Calculated properties

r2SCAN predicts that tetragonal Bi2 O1 S2 in P4/nmm, tetragonal (temperature: 300, carriers: electrons, doping: 19) has a POP share of the total electron scattering rate at 300 K (pure crystal) of 94 %, an electron POP scattering rate at 300 K (undoped crystal) of 65.5 per ps, a σ (AMSET, ne = 10¹⁹ cm⁻³, T = 300 K) of 389 S/cm, a conduction-band deformation potential of 5.2 eV and an electronic dielectric constant supplied to AMSET of 13.4.